DFT results

HSE run on cubic copper tantalum telluride in P-43m, #215 finished: theoretical Eg^dir = 2.313 eV
GGA-PBEsol run on tetragonal AlAsIn2P2 in I-4m2, #119 finished: wavenumber of the lowest-lying optical phonon at the Brillouin zone centre (negative if imaginary) = 55.33 cm⁻¹
PW91 run on cubic perovskite SrFeO3 in Pm-3m, spins alternating (001) planes (remark: doubtful: it includes the strain energy of another functional's geometry) finished: energy relative to the ferromagnetically initialized state = 71.60 meV per Fe atom
GGA-PBEsol run on orthorhombic AlN4Y3 in Cmmm, #65, atomic ordering with Imma symmetry finished: mean atomic volume = 13 Å³/atom